First-principles data

| formula | symmetry | system | theory | lowest zone-center optical phonon frequency (negative if imaginary) [cm^-1] |
|---|---|---|---|---|
| Zr3NiO | Cmcm, no. 63 | biaxially strained by +0.75% in the (010) plane | DFT (r2SCAN) | 89.38 |